Calculated properties

When the Ge–Ge complex (Ge_Si–Ge_Si) in β-trisilicon tetranitride (charge state -2) is calculated with DFT-r2SCAN (remark: such values missed their lab check), the initial-state shift in Si 2p core-electron binding energy (ΔCEBE) from its perfect-crystal value, for a single atom 3.6 Å from the defect center is -1.86 eV and the initial-state shift in Si 2p core-electron binding energy (ΔCEBE) from its perfect-crystal value, for a single atom 3.8 Å from the defect center is -1.11 eV.
When the Sc–O complex (Sc_Si–Oᵢ) in 4H-carborundum [#186] (4H, q = -3, Si site (4 × C at 1.88–1.89 Å)) is calculated with DFT-r2SCAN (remark: such values missed their lab check), the mean initial-state Si 2p binding energy shift of 2 atoms at 3.3 Å from the defect centre, relative to the pristine crystal is -1.27 eV, the initial-state shift in C 1s core-electron binding energy (ΔCEBE) from its perfect-crystal value, for a single atom 3.5 Å from the defect center is -0.79 eV, the initial-state shift in Si 2p core-electron binding energy (ΔCEBE) from its perfect-crystal value, for a single atom 3.9 Å from the defect center is -1.06 eV and the initial-state shift in C 1s core-electron binding energy (ΔCEBE) from its perfect-crystal value, for a single atom 4.1 Å from the defect center is -1.29 eV.